Calculated properties

r2SCAN run on titanium silicon carbide MAX phase, isolated S impurity finished: C-site substitutional solution enthalpy of S = -0.75 eV, enthalpy of solution of S substituting for C at the solubility limit = 1.97 eV, misfit volume of substitutional sulfur on the carbon sublattice = 7.9 Å3
the study of adsorption in HSE06+D4 (starting from r2SCAN+rVV10's structures) run on Al5Sb3Te3 (Pmm2), (010) surface, slab: large (remark: at this coverage) finished: hydrogen adsorption energy E_ads at the HSE06-D4 level = -0.57 eV
the study of doping limits (r2SCAN+rVV10, against HSE06's band edges) run on YGaTe3 (Cmc21) finished: depth of the n-type pinning level below the bottom of the conduction band = -0.23 eV, p-type dopability limit above the valence band edge = -0.10 eV
HSE06+D3 run on ordered MoTe₀.₅Se₁.₅ (P3m1) finished: total magnetic moment per atom = 0.00 μ_B/atom
r2SCAN run on D88 Si₃Zr₅(0001) finished: work function φ = 3.24 eV
r2SCAN run on coldwellite (Ag₂Pd₃S) finished: E_f = -0.23 eV per atom
HSE06+D3 run on Ba₂N₃Ta (C2/c) finished: mean atomic volume = 19.3 Å³/atom
r2SCAN run on ordered AgIn₀.₀₆₂₅Ga₀.₉₃₇₅Se₁.₅S₀.₅(112) (P1) finished: surface energy = 0.51 J/m²